DFT results

Within HSE06 ΔSCF on r2SCAN+rVV10 geometries, an O atom (in C5H2F6O2; bonded to C, and to Si of the surface; accepting an H bond from O) of reacted hexafluoroacetylacetone (enol) (inserted into a surface Si-Si bond) on NH2/H-terminated Si(100)-(2×1) (one of each per dimer, all NH2 on the same side of the dimer row) (coverage 0.85 per nm²) (remark: its lab check passed, but had no case like this; other products may be lower) is found to have a core-level O 1s binding energy (from the vacuum level of the adsorbate-free surface, calibrated to one measured line) of 536.38 eV.
Within DFT (r2SCAN), a dangling bond on a Ge atom back-bonded to three O atoms near the interface between nitrided GeO2 and Ge(001) (5.1 Å into the amorphous GeO2 from interface 1, total charge 0, reaction: Ge• + HCl → Ge-Cl + H) (remark: one path at one site in one model; the released atom ends up bonded, not free; only H's modes are counted; not checked against measurements) is found to have a zero-point correction to the forward barrier (with hydrogen) of -0.158 eV, a zero-point correction to the forward barrier (with deuterium) of -0.112 eV, a zero-point correction to the reverse barrier (with hydrogen) of -0.157 eV, a zero-point correction to the reverse barrier (with deuterium) of -0.111 eV, a zero-point correction to the reaction energy (with hydrogen) of -0.001 eV and a zero-point correction to the reaction energy (with deuterium) of 0.000 eV.
Within r2SCAN+rVV10, the reaction N-H* + Ta(NtBu)(NEtMe)3 → N-Ta(NtBu)(NEtMe)2* + HNEtMe (first ligand exchange) on θ-TaN(0001), with a full layer of NH in the places of the next N (0.89 nm² cell) (remark: crowded by its periodic images; its electronic state is in doubt) is found to have a Bader charge of the reacting H atom at the transition state of 0.49 e and a Bader charge of the reacting Ta atom at the transition state of 2.56 e.
Within r2SCAN ΔSCF on r2SCAN+rVV10 geometries, an F atom (bonded to C; one of 2 alike) of intact adsorbed CHF3 on bare anatase TiO2(101) (coverage 0.86 per nm²) (remark: its lab check passed, but had no case like this) is found to have a core-level F 1s binding energy (from the vacuum level of the adsorbate-free surface, calibrated to one measured line) of 693.70 eV.